Computed values

We ran r2SCAN on Ce₂PrNd₃N₆ [C2/m] and found that its net magnetization M excluding the 4f moments of praseodymium and neodymium is 0.00 μB per formula unit.